Calculated properties

crystal & space group & system & method & remark & result \\
\hline
h-boron nitride & - & Be–C defect pair ($\mathrm{Be_{B}}$–$\mathrm{C_{N}}$), at the measured lattice, charge +1, spin 1/2, about Cs symmetry, nucleus: N with 3 B at 1.44 to 1.45 Å, 2.49 Å from the atom with the most spin, mean of 2 alike & r2SCAN on HSE06 geometries & in a test radical the isotropic part was over 25% off the all-electron value & isotropic part of the nitrogen-14 hyperfine tensor 5.10 MHz; dipolar hyperfine coupling T of ¹⁴N (A∥ = A$_{iso}$ + 2T) 2.32 MHz \\
non-crystalline In-Zn oxide of metal composition In:Zn = 1:2 & - & O atom (bonded to 2 In and 2 Zn; to 2 In and 1 Zn without the defect; 3.19 Å from the defect) at an O vacancy (charge +2; the missing O was bonded to 2 In and 2 Zn; nearest metals Zn at 2.2 Å, In at 2.5 Å, In at 2.6 Å, Zn at 2.7 Å and Zn at 3.1 Å) & HSE06 on r2SCAN geometries & such values missed their lab check; a learned potential made the glass; the sign means little, as η is near 1 & oxygen-17 quadrupolar coupling C_Q 2.84 MHz \\
Ru(0001), with a quarter layer of O in hcp hollows (2×2) & - & O atom (bonded to S, and to Ru of the surface) of intact adsorbed SOCl2, coverage 0.99 per nm² & r2SCAN ΔSCF on r2SCAN+rVV10 geometries & not checked against measurements; at best metastable, as a reacted form is lower & BE(O 1s) + Φ(adsorbate-free surface) − BE(O 1s, O bonded to S in SOCl$_{2}$ gas) -2.12 eV; O 1s BE shift, initial-state part (adsorbate-free surface WF added, reference: O bonded to S in gas-phase SOCl$_{2}$) 0.70 eV; electronic relaxation part of the work-function-corrected oxygen 1s XPS shift vs. O attached to S in SOCl$_{2}$ vapour (Φ of the adsorbate-free surface added) -2.82 eV \\
cubic BN (F-43m) containing 5.3×10²¹ cm⁻³ substitutional Ge on B sites (6.25% site fraction) & - & neutral dopants arranged periodically, fixed undoped r2SCAN cell, without spin-orbit interaction & r2SCAN & not checked against measurements & Fermi velocity relative to that of the undoped band, corrected for supercell zone folding 1; unfolded-band spectral weight at k$_{F}$ 94 %; Ge band character at E$_{F}$ 14 %; band weight on replaced host atom (undoped, at FS) 4.1 % \\
hydroxylated anatase TiO2(001), with 4.7 terminal OH per nm² & - & C atom (in C11H19O2Ti; bonded to 3 H and C; 4.4 Å above the adsorbate-free surface's top heavy atom; one of 3 alike) of the adsorbed product of the step O-Ti(C5Me5)(OMe)2* + H2O → O-Ti(C5Me5)(OH)(OMe)* + MeOH (earlier: Ti(C5Me5)(OMe)3 binds at O-H and loses OMe as MeOH), coverage 0.78 per nm² & HSE06 ΔSCF on r2SCAN+rVV10 geometries & its lab check passed, but had no case like this; the real surface's full reconstruction is left out; the product may have lower forms & C 1s binding energy (referenced to the vacuum level of the adsorbate-free surface, calibrated to one measured line) 291.33 eV \\
InAl3As4 & P-43m & Ca on Al's site, an ordered alloy, with the pure elements as reservoirs & HSE06 & not checked against measurements & formation energy with the Fermi level at midgap 0.28 eV; stable charge state q at midgap E$_{F}$ -1 e; defect formation energy at the valence band maximum (q = -1) 1.36 eV \\
hydroxylated α-Al$_{2}$O$_{3}$(0001) with 15.3 bridging OH/nm² & - & reaction CoCp(CO)2 → Co(C5H5)(CO)* + CO (neutral ligand's displacement), surface supercell of 1.37 nm² & transition-state theory on HSE06-D3(BJ)//r2SCAN+rVV10 & not checked against measurements; a spin crossing wasn't calculated; a structure isn't fully relaxed; its electronic state is in doubt & base-10 logarithm of the rate constant (s⁻¹) at 300 °C, with the adsorbed state as the initial state 1.4; base-10 logarithm of the rate constant (s⁻¹) at 400 °C, with the adsorbed state as the initial state 3.3 \\
3C-SiC:Zn (F-43m, 1.56% of C sites, [Zn] = 7.6×10²⁰ cm⁻³) & - & neutral dopants arranged periodically, fixed undoped r2SCAN cell, without spin-orbit interaction & LAK on r2SCAN geometries & not checked against measurements & calculated doped-minus-undoped band gap difference using the host-like band edges 0.126 eV \\
gas-phase reaction Rh(Me-amd)3 → Rh(Me-amd)2 + Me-amd & - & Me-amd: N,N'-dimethylacetamidinato & a collision-limit estimate on ωB97M-V//PBE0-D3(BJ) & not checked against measurements & log10 of an upper bound on the high-pressure rate constant in s⁻¹ at 300 °C -0.8; log10 of an upper bound on the high-pressure rate constant in s⁻¹ at 400 °C 2.4 \\
low quartz (silica) & - & As–C defect pair ($\mathrm{As_{Si}}$–$\mathrm{C_{Si}}$), energetically preferred configuration in each charge state & HSE06 & not checked against measurements & relaxation volume (charge state +1, electron reservoir at the VBM) -24.2 Å^3; relaxation volume (charge state +1, electron reservoir at the CBM) -7.4 Å^3; rate of change of the formation energy with equibiaxial tensile strain in (001), charge +1, Fermi level at the top of the valence band 99 meV/%; lowest slope of formation energy vs. tensile strain among defect orientations, uniaxial stress along [100], charge +1, Fermi level at the valence band maximum 22 meV/%; max ∂E$_{form}$/∂ε for [100] uniaxial stress, tension positive, maximum taken over orientations, charge state q = +1, ε$_{F}$ = VBM 86 meV/% \\
amorphous SiO2 with one OH group to six Si (modelled as Si36O75H6) & - & reaction Si-O + H2S → Si-SH + H-O of one molecule with one Si-O bond, at one 1.59 Å bond picked as typical, with the attacked Si bonded to 4 O, and the leaving O to 2 Si at an angle of 172° to the bond & PBE0-D3(BJ) on r2SCAN+rVV10 geometries & the glass is a bond-switching model & calculated E$_{g}$ (Γ point, unreacted cell without the molecule) 8.26 eV; calculated Γ-point band gap of the supercell in the pre-reaction complex 6.05 eV \\
polar orthorhombic (Pca21) Hf0.5Zr0.5O2 with La on 6.25% of the cation sites, Gd on 6.25% of the cation sites and compensating vacancies on 3.12% of the O sites & - & stress-free, one quasi-random Hf14Zr14La2Gd2O62 cell & r2SCAN & not checked against measurements & a 5.298 Å; unit-cell parameter b 5.112 Å; c-axis lattice constant 5.168 Å \\
hexagonal aluminum nitride & P6$_{3}$mc & brittle cleavage along a (10$\bar{1}$0) sheet of C solutes occupying N lattice sites, wurtzite, 1.62 C atoms/nm² (1 per 4 primitive surface cells), charge-neutral supercell, cleaved across an interlayer spacing of 1.79 Å, both faces terminated by Al and N & r2SCAN+rVV10 on r2SCAN geometries & not checked against measurements & change in work of separation per C solute atom vs. the undoped crystal, without surface relaxation -0.77 eV; maximum traction under rigid separation (estimated at the r2SCAN peak-traction opening) 44.7 GPa; estimated change in peak cohesive stress (σ$_{max}$ − σ$_{max}$,pure)/σ$_{max}$,pure at the r2SCAN peak-traction opening -1.4 % \\
the transition state of the gas-phase silylation Sc(N(CH3)2)3 + Si2H6 → Sc(N(CH3)2)2(SiH3) + SiH3N(CH3)2 & - & singlet path, step 1 of 2 & ωB97X-D3(BJ) & - & r_Si–N (bond formed during the reaction) 2.28 Å; Mayer bond order of the Si–N bond formed in the reaction 0.33 \\
hydroxylated wurtzite ZnO(0001) with 5.6×10¹⁴ cm⁻² bridging OH groups & - & reaction O-InMe(dmp)* + H2O → O-In(OH)(dmp)* + CH4 (co-reactant's ligand exchange; following O-H* + InMe2(dmp) → O-InMe(dmp)* + CH4; the grafted In is bonded to one O and one OH of the surface; dmp = 3-dimethylaminopropyl), surface supercell of 1.08 nm² & transition-state theory on RPBE//r2SCAN+rVV10 & r2SCAN+rVV10 missed its lab check on barriers; a higher saddle may lie on the way; other bonds change too; the polar slab has an unscreened field; the reference surface relaxed to a lower form & base-10 logarithm of the rate constant (s⁻¹) at 400 °C, with the adsorbed state as the initial state 7.4 \\
non-crystalline Ga-Zn oxide of metal composition Ga:Zn = 2:1 & - & O atom (bonded to 2 Ga and 1 Zn; 2.99 Å from the defect) at an O vacancy holding one H (charge +1; as H on metal; the missing O was bonded to 2 Ga and 1 Zn; nearest metals Ga at 1.7 Å, Zn at 3.0 Å, Ga at 3.0 Å, Ga at 3.2 Å and Ga at 3.5 Å) & r2SCAN & not checked against measurements; a learned potential made the glass; includes a lasting rearrangement of the glass; without the cell's charged background, about 0.2 eV higher per unit of positive charge; with the core hole its sign may differ & initial-state O 1s core-level shift (CLS) from the mean O binding energy in the defect-free film -0.11 eV; O 1s binding energy shift in the initial-state approximation, relative to the same atom without the defect 0.11 eV \\
N-for-Si substitution near the SiO$_{2}$/Si(001) interface & - & site bonded to 2 O + 2 Si, 1.5 Å into Si from interface 2 & HISS & one site in one model; a nearby site is lower; a lower state of another sort isn't counted; includes a wider rearrangement of the stack; its rebonding leaves an atom further out short of a bond; the same calculation in HSE06 missed its lab check & effective correlation energy U_eff at charge state 0 0.68 eV; effective correlation energy U_eff at charge state -1 3.61 eV; effective correlation energy U_eff at charge state -2 -2.50 eV \\
volume diffusion of Ta in fcc Ir & - & - & RPBE & the same calculation in r2SCAN missed its lab check & diffusion activation energy Q, including any defect formation 4.11 eV \\
thermal atomic layer deposition of Mo on the (111) face of molybdenum from dicarbonyl(η5-cyclopentadienyl)nitrosylmolybdenum and then N$_{2}$H$_{4}$ & - & doses: 10 Pa for 2 s then 100 Pa for 10 s, with 5 s purges & a mean-field microkinetic model on rev-vdW-DF2 (worse than guessing on published processes) & this model missed its lab check; the precursor already loosens a ligand as it lands; the model has no sink for the precursor's carbon, so any that stays limits growth; saturation is unsure, as dense layers rebuild the surface; no growth of Mo, with solid C favoured; that may be false, as this functional puts deposition too far uphill & net growth per cycle (GPC) of Mo at 100 °C 0.00 atoms/nm²; net growth per cycle (GPC) of Mo at 200 °C 0.00 atoms/nm² \\
orthorhombic titanium disilicide & Cmcm & Ag diffusing interstitially, lattice constants a < c < b & PBEsol on r2SCAN geometries & not checked against measurements & activation energy for migration within the (010) plane 1.64 eV; upper bound on the 3D migration barrier 2.49 eV; solution energy at the highest saddle point, relative to bulk Ag 6.23 eV \\
non-crystalline In-Ga oxide of metal composition In:Ga = 1:1 & - & O atom (bonded to 1 In and 2 Ga; 3.97 Å from the defect) at interstitial H (charge +1; as a hydroxyl; nearest metals Ga at 2.3 Å, Ga at 2.5 Å, In at 2.7 Å, In at 2.8 Å and Ga at 3.3 Å) & r2SCAN & such values missed their lab check; a learned potential made the glass; includes a lasting rearrangement of the glass & oxygen-17 quadrupolar coupling C_Q 5.42 MHz; η (EFG) 0.37 \\
clean 2×1-reconstructed Si$_{0.25}$Ge$_{0.75}$(001) surface & - & band of the Si-P stretch of PH2 bonded to Si (mixed with the motion of the slab's own bonds; one mode per cell) at the reacting site after the step PH3(g) → PH2* + H* (at the two atoms of one dimer (bare Si and bare Si)), simulation cell of 2.5 nm² & PBEsol & the product may have lower forms & d$_{avg}$ of the bonds involved in the stretching mode 2.272 Å \\
SiO2 on Si0.75Ge0.25(110) strained to Si & - & Si dangling bond (backed by three Si, a centre of the Pb family) near the interface, 0.9 Å into the Si0.75Ge0.25 from interface 1, total charge 0, reaction: Si-H → bare Si + H in a nearby bond & r2SCAN + harmonic transition-state theory & one path at one site in one model; only H's modes are counted; no tunnelling; the same calculation in HSE06 missed its lab check & ratio of forward rate constants for H and D, k$_{f}$(H)/k$_{f}$(D), at 125 °C 1.9; ratio of forward rate constants for H and D, k$_{f}$(H)/k$_{f}$(D), at 400 °C 1.6; reverse H/D kinetic isotope effect at 125 °C 1.8; reverse H/D kinetic isotope effect at 400 °C 1.6 \\
single Ni adatom at a type-A step edge (square microfacet) of Pt(111) & - & - & transition-state theory on RPBE with PBEsol's prefactor & the same calculation in r2SCAN+rVV10 missed its lab check on barriers & adatom jump rate per path on the terrace at 25 °C 5.5e+08 s⁻¹; adatom jump rate per path on the terrace at 100 °C 3.1e+09 s⁻¹; adatom jump rate per path on the terrace at 250 °C 2.2e+10 s⁻¹; adatom jump rate per path on the terrace at 400 °C 6.6e+10 s⁻¹ \\
gas-phase dissociative electron attachment e⁻ + PdF(hfac) → Pd(hfac)⁻ + F & - & hfac: hexafluoroacetylacetonato & PBE0-D3(BJ)//ωB97X-D3(BJ) & not checked against measurements & thermochemical threshold at 0 K 1.42 eV \\
tetragonal Ru$_{2}$Al$_{3}$ & I4/mmm & self-supporting film (orientation (101), thickness 1.86 nm), 31 atomic layers, symmetric Al termination, as-cut d$_{12}$ = 0.58 Å to the subsurface Al layer & RPBE on rescaled r2SCAN geometries & not checked against measurements & formation energy per atom relative to the bulk compound at 0 K (chemical potential of excess atoms taken from aluminum metal) 0.143 eV atom⁻¹; E$_{excess}$/A$_{nominal}$ at 0 K (surplus atoms vs. metallic Al) 1.54 J/m2 \\
hydroxylated monoclinic ZrO$_{2}$(001) with a bridging OH coverage of 7.5 per nm², in which 5.6 OH per nm² have been replaced by Cl & - & reaction OH(surface) + HCl(g) → Cl(surface) + H2O(g), cell area 1.07 nm² & RPBE//r2SCAN+rVV10 & not checked against measurements & cumulative average reaction energy up to this coverage, starting from zero 0.12 eV; coverage-averaged reaction energy, 3.7 nm⁻² → this coverage 0.47 eV \\
interstitial H near the Al$_{2}$O$_{3}$–InP(001) interface (In-terminated InP) & - & 1.7 Å into the InP from interface 2, the lower cation-terminated (001) face of InP against Al2O3, bonded to 1 P at charge +1, bonded to 1 P at charge -1 & HSE06 & one site in one model; one charge is only metastable; this method missed its lab check; includes rebonding & ε$_{vert}$(0→+1) − E$_{VBM}$(InP) 0.98 eV; Franck-Condon shift in the final state of the 0 → +1 charge transition 0.54 eV; configuration coordinate displacement ΔQ for the +1/0 transition 6.1 amu^½ Å \\
amorphous Al$_{2}$O$_{3}$/amorphous InGa$_{3}$Zn$_{2}$O$_{8}$ heterostructure & - & In atom (bonded to 5 O at 2.00 to 2.23 Å; 2.8 Å from the defect's centre; 1.6 Å into the amorphous InGa3Zn2O8 from the interface) at an O vacancy with added 2 H (charge +4; 0.4 Å into the amorphous Al2O3 from the interface) in a stack & r2SCAN ΔSCF on HSE06 geometries & atoms' shifts narrowly missed their lab check; one small model of the interface; includes a wider rearrangement of the stack; an unsure alignment; the passivant doesn't stay bonded at the defect & In 3d core-level shift relative to the same atom in the defect-free structure 1.19 eV \\
dissociation of adsorbed AlBrCl$_{2}$ into AlBrCl* and Cl* on Al-terminated ZrAl$_{3}$(110) (D0₂₃ structure) & - & - & harmonic transition-state theory on RPBE//rev-vdW-DF2 & - & decadic logarithm of the forward rate coefficient in s⁻¹ at 200 °C 11.7; decadic logarithm of the forward rate coefficient in s⁻¹ at 300 °C 11.9; decadic logarithm of the forward rate coefficient in s⁻¹ at 400 °C 12.0; base-10 logarithm of the per-site reverse rate constant in s⁻¹ at 300 °C and unit coverages 10.4; log10 γ at 300 °C, γ = reaction probability per gas-surface collision 0.0 \\
amorphous mixed oxide of indium, gallium and zinc in the atomic proportions 2:3:1 & - & Ga atom (bonded to 5 O; 3.45 Å from the defect) at an O vacancy holding one H (charge +1; as H on metal; the missing O was bonded to 2 In, 1 Ga and 1 Zn; nearest metals Ga at 2.1 Å, In at 2.2 Å, Zn at 2.3 Å, In at 2.9 Å and Ga at 3.5 Å) & r2SCAN & such values missed their lab check; a learned potential made the glass & nuclear quadrupole coupling constant C_Q of ⁷¹Ga -15.9 MHz; η (EFG) 0.53 \\
W-substituted anatase TiO$_{2}$ with 2 of the Ti atoms replaced and 1 removed in every 16 formula units & - & most stable configuration found, fully relaxed cell, C2 symmetry & r2SCAN+rVV10 & not checked against measurements & effective coordination number (ECoN) of W 5.1; maximum W displacement from the ideal position 0.23 Å; maximum O displacement from the ideal position 0.35 Å \\